When the (11-22) surface of CuSb (P-3m1) is calculated with r2SCAN (remark: perhaps lowered by a distortion), the surface energy is 0.0 J/m².
When Au2LuCsSb2 (#194) is calculated with r2SCAN, the density is 8.70 g/cm³, the energy above competing phases is -29 meV/atom, the cohesive energy is 3.57 eV/atom and the states at Fermi level is 0.21 per eV per atom.